Computed values

We ran HSE06-D3//r2SCAN+rVV10 on O<sub>3</sub> on the bare InP(110) surface (coverage 0.68 per nm², reacted: split into 3 × O (on In and P), 2 O-O bonds opened) (remark: the same calculation in r2SCAN+rVV10 missed its lab check; other products may be lower) and found that its energy change on reactive adsorption of the gas-phase molecule (negative if exothermic) is -9.73 eV.
We ran vdW-DF2 on adsorbed SiH<sub>2</sub>Cl<sub>2</sub> on bare Ta(110) (coverage 0.81 per nm², reacted: split into SiH (on Ta), H (on Ta) and 2 × Cl (on Ta), 1 Si-H and 2 Si-Cl bonds opened) (remark: the same calculation in r2SCAN+rVV10 missed its lab check) and found that its energy change on reactive adsorption of the gas-phase molecule (negative if exothermic) is -4.47 eV.
We ran rev-vdW-DF2 on HBr on bare θ-phase TaN(0001) terminating in Ta (coverage 1.12 per nm², reacted: split into Br (on Ta) and H (on Ta), 1 Br-H bond opened) (remark: the same calculation in r2SCAN+rVV10 missed its lab check; the surface is metastable, as it has a lower form; other products may be lower) and found that its energy change on reactive adsorption of the gas-phase molecule (negative if exothermic) is -4.21 eV.
When MeCHO adsorbed on Si(100)-(2×1), with one Cl on each dimer atom (coverage 0.85 per nm², reacted: its O on 1 Si, 1 of its C on 1 Si, inserted into a surface bond, and in the surface 1 Si-Si bond opened) is calculated with RPBE-D3//r2SCAN+rVV10 (remark: not checked against measurements; other products may be lower), the energy change on reactive adsorption of the gas-phase molecule (negative if exothermic) is -0.40 eV.
When XeF2 adsorbed on α-cristobalite SiO2(101) with 4.9 single silanols per nm² (coverage 0.61 per nm², reacted: split into XeOHF (with OH from the surface, unbound) and F (on Si), 1 Xe-F bond opened) is calculated with HSE06-D3//r2SCAN+rVV10 (remark: the same calculation in r2SCAN+rVV10 missed its lab check; other products may be lower), the energy change on reactive adsorption of the gas-phase molecule (negative if exothermic) is -0.81 eV.
When Mo(NMe2)4 adsorbed on bare W(110) (coverage 0.88 per nm², reacted: split into MoC8H22N4 (on W) and 2 × H (on W), 3 C-H bonds opened and 1 Mo-H bond formed) is calculated with vdW-DF2 (remark: the same calculation in r2SCAN+rVV10 missed its lab check; other products may be lower), the energy change on reactive adsorption of the gas-phase molecule (negative if exothermic) is -3.22 eV.
When SiH<sub>4</sub> adsorbed on the clean β-Si<sub>3</sub>N<sub>4</sub>(10-10) surface (coverage 0.76 per nm², reacted: split into SiH3 (on N) and H (on Si), 1 Si-H bond opened) is calculated with rev-vdW-DF2//r2SCAN+rVV10 (remark: not checked against measurements; other products may be lower), the energy change on reactive adsorption of the gas-phase molecule (negative if exothermic) is -3.50 eV.
We ran RPBE-D3//r2SCAN+rVV10 on acetic acid adsorbed on fluorinated bixbyite Y2O3(111), with 3.1 bridging F per nm² (coverage 0.52 per nm², reacted: split into C2H3O2 (on Y) and H (on O), 1 O-H bond opened) (remark: not checked against measurements; other products may be lower) and found that its energy change on reactive adsorption of the gas-phase molecule (negative if exothermic) is -2.24 eV.
When adsorbed O<sub>2</sub> on bare Ni(111) (coverage 1.20 per nm², reacted: split into 2 × O (on Ni), 1 O-O bond opened) is calculated with RPBE (remark: the same calculation in r2SCAN+rVV10 missed its lab check; other products may be lower), the energy change on reactive adsorption of the gas-phase molecule (negative if exothermic) is -3.99 eV.
We ran rev-vdW-DF2//r2SCAN+rVV10 on OH adsorbed on GaN(0001), with OH on three in four of the top Ga atoms and H2O on the rest (coverage 0.95 per nm², reacted: OH2 (with H from the surface, unbound)) (remark: not checked against measurements; the slab has an unscreened polarization field; the surface is metastable, as it has a lower form; other products may be lower) and found that its energy change on reactive adsorption of the gas-phase molecule (negative if exothermic) is -0.98 eV.
When SiMe3Cl adsorbed on bare anatase TiO2(101) (coverage 0.86 per nm², reacted: split into SiC3H9 (on O) and Cl (on Ti), 1 Si-Cl bond opened) is calculated with HSE06-D3//r2SCAN+rVV10 (remark: not checked against measurements; other products may be lower), the energy change on reactive adsorption of the gas-phase molecule (negative if exothermic) is -1.51 eV.
When CF<sub>2</sub> adsorbed on 4H-SiC(0001) with monolayer H termination of the top Si atoms (coverage 1.02 per nm², reacted: CHF2 (with H from the surface, on Si)) is calculated with r2SCAN+rVV10 (remark: not checked against measurements; other products may be lower), the energy change on reactive adsorption of the gas-phase molecule (negative if exothermic) is -2.51 eV.
When adsorbed HI on bare Mo(110) (coverage 0.89 per nm², reacted: split into I (on Mo) and H (on Mo), 1 I-H bond opened) is calculated with vdW-DF2 (remark: the same calculation in r2SCAN+rVV10 missed its lab check; other products may be lower), the energy change on reactive adsorption of the gas-phase molecule (negative if exothermic) is -2.75 eV.
We ran ωB97M-V//r2SCAN+rVV10 on Sn(NMe2)4 adsorbed on hydroxylated monoclinic HfO2(-111), with 2.3 terminal OH and 2.3 bridging OH per nm² (coverage 0.76 per nm², reacted: SnC8H25N4 (with H from the surface, on Hf and O)) (remark: not checked against measurements; other products may be lower) and found that its energy change on reactive adsorption of the gas-phase molecule (negative if exothermic) is -2.76 eV.
We ran r2SCAN+rVV10 on Ga(NMe2)3 adsorbed on bare β-Ga2O3(010) (coverage 0.73 per nm², reacted: split into GaC4H12N2 (on Ga and O) and C2H6N (on Ga), 1 Ga-N bond opened) (remark: not checked against measurements; counts from the monomer, though the vapour can be largely dimers; the surface is metastable, as it has a lower form; other products may be lower) and found that its energy change on reactive adsorption of the gas-phase molecule (negative if exothermic) is -5.16 eV.
We ran ωB97M-V//r2SCAN+rVV10 on ZrCp(NMe2)3 adsorbed on amorphous Al2O3 with 7.2 OH per nm² (coverage 0.45 per nm², reacted: ZrC11H24N3 (with H from the surface, on O)) (remark: not checked against measurements; one small patch, and a learned potential made the glass; the surface is metastable, as it has a lower form; other products may be lower) and found that its energy change on reactive adsorption of the gas-phase molecule (negative if exothermic) is -2.56 eV.
We ran r2SCAN+rVV10 on GaMe3 adsorbed on hydroxylated wurtzite ZnO(0001), with 5.6 bridging OH per nm² (coverage 0.92 per nm², reacted: split into GaC2H6 (on O) and CH3 (on Zn), 1 Ga-C bond opened) (remark: not checked against measurements; the slab has an unscreened polarization field; other products may be lower) and found that its energy change on reactive adsorption of the gas-phase molecule (negative if exothermic) is -2.20 eV.
When bare Ru(0001) with adsorbed AlMe2Cl (coverage 0.99 per nm², reacted: split into AlCH3 (on Ru), CH3 (on Ru) and Cl (on Ru), 1 Al-C and 1 Al-Cl bonds opened) is calculated with rev-vdW-DF2 (remark: the same calculation in r2SCAN+rVV10 missed its lab check; counts from the monomer, though the vapour can be largely dimers; other products may be lower), the energy change on reactive adsorption of the gas-phase molecule (negative if exothermic) is -2.90 eV.
When XeF2 adsorbed on Si0.5Ge0.5(100), with OH on each dimer's Si and H on its Ge, on alternate sides of the row (coverage 0.82 per nm², reacted: split into Xe (unbound), F (on Ge) and F (on Si), 2 Xe-F bonds opened) is calculated with HSE06-D3//r2SCAN+rVV10 (remark: not checked against measurements; one random arrangement of the alloy; other products may be lower), the energy change on reactive adsorption of the gas-phase molecule (negative if exothermic) is -6.45 eV.
We ran rev-vdW-DF2 on GaMe2Cl adsorbed on bare Cu(111) (coverage 1.14 per nm², reacted: split into GaC2H6 (on Cu) and Cl (on Cu), 1 Ga-Cl bond opened) (remark: the same calculation in r2SCAN+rVV10 missed its lab check; counts from the monomer, though the vapour can be largely dimers) and found that its energy change on reactive adsorption of the gas-phase molecule (negative if exothermic) is -1.18 eV.
When WCl<sub>6</sub> on unpassivated NiSi(010) in Pnma notation (short axis = b) (coverage 0.89 per nm², reacted: split into WCl4 (on Ni and Si) and 2 × Cl (on Si), 2 W-Cl bonds opened) is calculated with vdW-DF2 (remark: not checked against measurements; the thin slab distorts; the surface is metastable, as it has a lower form; other products may be lower), the energy change on reactive adsorption of the gas-phase molecule (negative if exothermic) is -3.06 eV.
When SiHCl<sub>3</sub> adsorbed on the bare a-InGaZnO<sub>4</sub> surface (a = amorphous) (coverage 0.86 per nm², reacted: split into SiHCl2 (on O and Zn) and Cl (on Ga), 1 Si-Cl bond opened) is calculated with r2SCAN+rVV10 (remark: not checked against measurements; one small patch, and a learned potential made the glass; other products may be lower), the energy change on reactive adsorption of the gas-phase molecule (negative if exothermic) is -3.10 eV.
We ran rev-vdW-DF2 on AlMe2(OiPr) adsorbed on bare Rh(111) (coverage 1.01 per nm², reacted: split into AlC4H10O (on Rh) and CH3 (on Rh), 1 Al-C bond opened) (remark: the same calculation in r2SCAN+rVV10 missed its lab check; counts from the monomer, though the vapour can be largely dimers; other products may be lower) and found that its energy change on reactive adsorption of the gas-phase molecule (negative if exothermic) is -2.47 eV.
We ran vdW-DF2 on SiCl<sub>2</sub> on the bare RuAl(110) surface (coverage 1.00 per nm², reacted: split into SiCl (on Al and Ru) and Cl (on Al and Ru), 1 Si-Cl bond opened) (remark: the same calculation in r2SCAN+rVV10 missed its lab check; other products may be lower) and found that its energy change on reactive adsorption of the gas-phase molecule (negative if exothermic) is -2.67 eV.